First-principles data

We ran r2SCAN on ordered CaZr<sub>0.25</sub>Ti<sub>0.75</sub>GeO<sub>5</sub> (P-1) and found that its elastic tensor component C<sub>44</sub> is 78.0 GPa, its elastic tensor component C<sub>55</sub> is 65.2 GPa, its elastic tensor component C<sub>66</sub> is 79.3 GPa, its elastic tensor component C<sub>14</sub> is -8.4 GPa, its elastic tensor component C<sub>15</sub> is 38.8 GPa and its elastic tensor component C<sub>16</sub> is 15.8 GPa.

We ran r2SCAN on BaZnOS (Pca2<sub>1</sub>) and found that its elastic tensor component C<sub>11</sub> is 138 GPa, its elastic tensor component C<sub>12</sub> is 12.4 GPa, its elastic tensor component C<sub>13</sub> is 25.8 GPa, its elastic tensor component C<sub>22</sub> is 75.9 GPa, its elastic tensor component C<sub>23</sub> is -6.2 GPa and its elastic tensor component C<sub>33</sub> is 154 GPa.

When Ti<sub>4</sub>Rh<sub>3</sub>Cu<sub>4</sub> (Immm) is calculated with r2SCAN, the elastic tensor component C<sub>11</sub> is 251 GPa, the elastic tensor component C<sub>12</sub> is 169 GPa, the elastic tensor component C<sub>13</sub> is 115 GPa, the elastic tensor component C<sub>22</sub> is 229 GPa, the elastic tensor component C<sub>23</sub> is 151 GPa and the elastic tensor component C<sub>33</sub> is 280 GPa.

We ran r2SCAN on TmNiSn (Pnma) and found that its elastic tensor component C<sub>44</sub> is 49.2 GPa, its elastic tensor component C<sub>55</sub> is 54.1 GPa and its elastic tensor component C<sub>66</sub> is 52.0 GPa.

We ran r2SCAN on CuAlTeS (Cc) and found that its elastic tensor component C<sub>11</sub> is 115 GPa, its elastic tensor component C<sub>12</sub> is 32.8 GPa, its elastic tensor component C<sub>13</sub> is 57.7 GPa, its elastic tensor component C<sub>22</sub> is 114 GPa, its elastic tensor component C<sub>23</sub> is 57.1 GPa and its elastic tensor component C<sub>33</sub> is 98.9 GPa.

When CaMg(TeO3)2 (C2/c) is calculated with r2SCAN, the elastic tensor component C<sub>46</sub> is -5.1 GPa.

When LiMgAsO4 (Pnma) is calculated with r2SCAN, the elastic tensor component C<sub>11</sub> is 158 GPa, the elastic tensor component C<sub>12</sub> is 51.4 GPa, the elastic tensor component C<sub>13</sub> is 46.5 GPa, the elastic tensor component C<sub>22</sub> is 167 GPa, the elastic tensor component C<sub>23</sub> is 33.8 GPa and the elastic tensor component C<sub>33</sub> is 208 GPa.

When Dy<sub>3</sub>CuSnS<sub>7</sub> (P6<sub>3</sub>) is calculated with r2SCAN, the elastic tensor component C<sub>11</sub> is 118 GPa, the elastic tensor component C<sub>12</sub> is 42.3 GPa, the elastic tensor component C<sub>13</sub> is 49.3 GPa, the elastic tensor component C<sub>33</sub> is 81.1 GPa and the elastic tensor component C<sub>44</sub> is 32.0 GPa.